DFT results

With the study of adsorption in HSE06 (starting from r2SCAN's structures), we obtain for the (0001) facet of pyrophanite (manganese titanate) [No. 148] (slab: large) an adsorption energy of OH by HSE06 of 0.70 eV.